Q: What does HSE06 give for Nb2Co2SiGe (P-4m2)?
A: The calculated electronic band gap is 1.67 eV.